* Al2Cu7O10 in C2/m, monoclinic, (100) facet: DFT (PBEsol) electron work function 5.1 eV
* InRu2Sm3 in Cmcm, orthorhombic, (010) facet: r2SCAN+rVV10 electron work function 3.6 eV
* Nb2N3 in Fddd, (013) surface: DFT (r2SCAN) electron work function 3.9 eV
* LuOs2Ta in Fm-3m, cubic, (331) facet: r2SCAN+rVV10 electron work function 4.1 eV